Computed values

ωB97M-V//PBE0-D3(BJ) predicts that gaseous Zr(OH)2 (remark: spin-contaminated; a ground state's spin is unsure) has a ground-state 2S+1 of 1.
ωB97M-V//ωB97X-D3(BJ) gives gaseous MnI(CO)3⁻ (anion of: tricarbonyliodomanganese) a 2S+1 (ground state) of 2.
ωB97M-V//ωB97X-D3(BJ) predicts that gaseous TeO2Br⁺ (rearranged, cation of: bromodioxotellurium) has a 2S+1 (ground state) of 1.
ωB97M-V//ωB97X-D3(BJ) gives gaseous Ir(cyclo[CH2CH2CHCHCH2CHCHCH])(MeCp) a multiplicity of the electronic ground state of 2.
ωB97M-V//ωB97X-D3(BJ) gives gaseous TaO(NH2)⁻ (anion of: amidooxotantalum) a 2S+1 (ground state) of 2.
ωB97M-V//ωB97X-D3(BJ) gives gaseous IrCl⁻ (anion of: iridium monochloride) (remark: a ground state's spin is unsure) a 2S+1 (ground state) of 4.
ωB97M-V//PBE0-D3(BJ) predicts that gaseous SnF (remark: spin-orbit coupling is treated only roughly) has a ground-state 2S+1 of 2.
ωB97M-V//ωB97X-D3(BJ) gives gaseous SbHCl⁺ (cation of: chlorohydridoantimony) a 2S+1 (ground state) of 1.
ωB97M-V//PBE0-D3(BJ) predicts that gaseous [MoEt4]2 (remark: spin-contaminated; a ground state's spin is unsure) has a ground-state 2S+1 of 1.
ωB97M-V//ωB97X-D3(BJ) gives gaseous NiCl2(cod)⁺ (rearranged, cation of: dichloro(1,5-cyclooctadiene)nickel) (remark: spin-contaminated) a 2S+1 (ground state) of 2.
ωB97M-V//ωB97X-D3(BJ) gives gaseous Ru(EtCp)⁺ (cation of: (ethylcyclopentadienyl)ruthenium) a 2S+1 (ground state) of 1.
ωB97M-V//ωB97X-D3(BJ) predicts that gaseous MnCpF⁺ (cation of: (cyclopentadienyl)fluoromanganese) has a 2S+1 (ground state) of 5.